First-principles data

crystal  symmetry  case  method  result
AlTiN2  R-3m  dilute As solute  DFT (r2SCAN)  As solution enthalpy 4.05 eV; solution energy of As at the solubility limit 4.05 eV; misfit volume of As 5.8 Å3
Ge3 Si1 Ti2  Pmma  isolated As solute atom  DFT (r2SCAN)  As solution enthalpy 0.04 eV; solution energy of As at the solubility limit 0.84 eV; misfit volume of As 4.5 Å3
Si2 Zr3  P4/mbm  isolated As solute atom  DFT (r2SCAN)  As solution enthalpy -2.50 eV; solution energy of As at the solubility limit 0.02 eV; misfit volume of As 1.0 Å3
Nb1 Si1  Cmcm  isolated As solute atom  DFT (r2SCAN)  As solution enthalpy 0.70 eV; solution energy of As at the solubility limit 1.33 eV; misfit volume of As 3.3 Å3
CuAl2-type FeGe2  -  isolated As solute atom  DFT (r2SCAN)  As solution enthalpy 0.16 eV; solution energy of As at the solubility limit 0.31 eV; misfit volume of As 1.7 Å3
Mn1 Si2 Zr1  Immm  isolated As solute atom  DFT (r2SCAN)  As solution enthalpy -0.31 eV; solution energy of As at the solubility limit 0.54 eV; misfit volume of As 2.3 Å3; heat of solution at saturation minus that from the element 0.85 eV
MnFeSi2  P21  dilute As solute  DFT (r2SCAN)  As solution enthalpy 0.81 eV; solution energy of As at the solubility limit 1.22 eV; misfit volume of As 2.5 Å3; heat of solution at saturation minus that from the element 0.41 eV
WC-type TaN  -  isolated As solute atom  DFT (r2SCAN)  As solution enthalpy 3.24 eV; solution energy of As at the solubility limit 3.94 eV; misfit volume of As 13.5 Å3
Ir1 Si1 Ti1  Pnma  isolated As solute atom  DFT (r2SCAN)  As solution enthalpy -0.54 eV; solution energy of As at the solubility limit 0.44 eV; misfit volume of As 2.1 Å3
C5 Hf6 N1  C2/m  isolated As solute atom  DFT (r2SCAN)  As solution enthalpy 0.58 eV; solution energy of As at the solubility limit 2.34 eV; misfit volume of As 15.3 Å3
B3 Co10 Ge1  Fm-3m  isolated As solute atom  DFT (r2SCAN)  As solution enthalpy -0.13 eV; solution energy of As at the solubility limit 0.33 eV; misfit volume of As 0.1 Å3
B4 Nb3  Immm  isolated As solute atom  DFT (r2SCAN)  As solution enthalpy 2.74 eV; solution energy of As at the solubility limit 3.31 eV; misfit volume of As 10.4 Å3
Zr2Co3Ga  P63/mmc  dilute As solute  DFT (r2SCAN)  As solution enthalpy -1.45 eV; solution energy of As at the solubility limit 0.76 eV; misfit volume of As -0.3 Å3
Co3 Ni1 Si8  Pm-3m  isolated As solute atom  DFT (r2SCAN)  As solution enthalpy 0.57 eV; solution energy of As at the solubility limit 0.73 eV; misfit volume of As 3.1 Å3
Fe1 Si1  Pm-3m  isolated As solute atom  DFT (r2SCAN)  As solution enthalpy 2.12 eV; solution energy of As at the solubility limit 2.25 eV; misfit volume of As 5.7 Å3